Calculated properties

Formula; Symmetry; experiment; Functional; Result
BiSb3Te3S3; Cm; -; r2SCAN+rVV10 and r2SCAN; average electronic dielectric constant 18.44
Ag2MgSnTe4; I-42m, No. 121; -; r2SCAN+rVV10 and r2SCAN; average electronic dielectric constant 9.54
Bi3AsTe6; R3m; -; r2SCAN+rVV10 and r2SCAN; average electronic dielectric constant 29.51
Nb3Sb3O13; Cm, No. 8; -; DFT-r2SCAN; average electronic dielectric constant 4.56
Ga2SnTe; I-42d, No. 122; -; r2SCAN+rVV10 and r2SCAN; average electronic dielectric constant 16.24
ordered AuBSe1.5S0.5; C2, No. 5; -; DFT-r2SCAN; average electronic dielectric constant 10.37
Bi2TeSe2; R3m, No. 160; -; r2SCAN+rVV10 and r2SCAN; average electronic dielectric constant 18.01
2H-MoSe2; P63/mmc, No. 194; electronic permittivity 17.1 (2H, in the basal plane, infrared reflectivity), static permittivity 20 (in the basal plane); DFT-r2SCAN; "average electronic dielectric constant 12.80; mean static relative permittivity εs 13.1; mean polar phonon frequency 37 meV; average phonon energy 25 meV"
ordered CuIn0.5Ga0.5Te2; I-4, No. 82; -; r2SCAN+rVV10 and r2SCAN; average electronic dielectric constant 11.56
Ag2AsOF5; Imm2, No. 44; -; DFT-r2SCAN; average electronic dielectric constant 2.37
NiSi64; P-43m, No. 215; -; DFT-r2SCAN; average electronic dielectric constant 12.47
InSbS3; Pnma, No. 62; -; DFT-r2SCAN; "average electronic dielectric constant 8.40; mean static relative permittivity εs 26.3; mean polar phonon frequency 26 meV; average phonon energy 23 meV"